Simulation summary

## C14H24Ag2F4O4S4 in P-1, no. 2, p-type transport
HSE06 with spin–orbit coupling results
Seebeck coefficient at 600 K (doping 1e+18 per cm³): 710 μV/K
Seebeck coefficient at 600 K (doping 1e+19 per cm³): 512 μV/K
Seebeck coefficient at 600 K (doping 1e+20 per cm³): 313 μV/K
Seebeck coefficient at 600 K (doping 1e+21 per cm³): 112 μV/K

## bismuth sulphate in R-3, no. 148, free carriers (electrons)
HSE06 with spin–orbit coupling results
Seebeck coefficient at 600 K (doping 1e+18 per cm³): -701 μV/K
Seebeck coefficient at 600 K (doping 1e+19 per cm³): -503 μV/K
Seebeck coefficient at 600 K (doping 1e+20 per cm³): -304 μV/K
Seebeck coefficient at 600 K (doping 1e+21 per cm³): -98 μV/K